Q: What does r2SCAN meta-GGA give for an O atom (of a hydroxyl; neighbours In at 2.19 Å (which has 6 O), In at 2.34 Å (6 O), In at 2.49 Å (6 O); H at 0.979 Å; 0.98 Å from the defect) at interstitial H (charge +1; as a hydroxyl; nearest metals In at 2.5 Å, In at 2.7 Å, In at 2.7 Å, In at 2.8 Å and In at 2.9 Å) in amorphous indium gallium oxide with an atomic In:Ga ratio of 2:1 (remark: not checked against measurements; a learned potential made the glass; without the cell's charged background, about 0.2 eV higher per unit of positive charge; with the core hole its sign may differ)?
A: The initial-state O 1s binding-energy shift (relative to its element's mean in the defect-free film) is 0.77 eV and the initial-state O 1s binding-energy shift (relative to the same atom without the defect) is 1.47 eV.

Task: estimate the r2SCAN meta-GGA result for an O atom (bonded to 1 In and 2 Ga; 3.49 Å from the defect) at an O vacancy (charge +2; the missing O was bonded to 4 In; nearest metals In at 2.0 Å, In at 2.3 Å, In at 2.3 Å, In at 2.4 Å and Ga at 3.8 Å) in amorphous In-Ga-Zn oxide (In:Ga:Zn = 2:3:1) (remark: not checked against measurements; a learned potential made the glass; includes a lasting rearrangement of the glass; without the cell's charged background, about 0.2 eV higher per unit of positive charge; with the core hole its sign may differ).
Answer: initial-state O 1s binding-energy shift (relative to its element's mean in the defect-free film) 0.27 eV and initial-state O 1s binding-energy shift (relative to the same atom without the defect) -0.04 eV

Q: What does r2SCAN meta-GGA give for an O atom (bonded to 3 Ga; to 1 In, 2 Ga and 1 Zn without the defect; 3.70 Å from the defect) at an O vacancy (charge +2; the missing O was bonded to 1 In, 1 Ga and 1 Zn; nearest metals Ga at 2.0 Å, Zn at 2.3 Å, In at 2.8 Å, Ga at 3.1 Å and Zn at 3.1 Å) in amorphous mixed oxide of indium, gallium and zinc in the atomic proportions 1:4:1 (remark: not checked against measurements; a learned potential made the glass; includes a lasting rearrangement of the glass; without the cell's charged background, about 0.2 eV higher per unit of positive charge; with the core hole its sign may differ)?
A: The initial-state O 1s binding-energy shift (relative to its element's mean in the defect-free film) is 0.05 eV and the initial-state O 1s binding-energy shift (relative to the same atom without the defect) is -0.06 eV.

Q: What does r2SCAN meta-GGA give for an O atom (bonded to 1 Ga and 2 Zn; 3.47 Å from the defect) at an O vacancy (charge 0; the missing O was bonded to 4 Zn; nearest metals Zn at 1.8 Å, Zn at 1.8 Å, Zn at 1.9 Å, Zn at 3.0 Å and Ga at 3.3 Å) in amorphous gallium zinc oxide with an atomic Ga:Zn ratio of 1:1 (remark: not checked against measurements; a learned potential made the glass; with the core hole its sign may differ)?
A: The initial-state O 1s binding-energy shift (relative to its element's mean in the defect-free film) is -0.42 eV and the initial-state O 1s binding-energy shift (relative to the same atom without the defect) is -0.02 eV.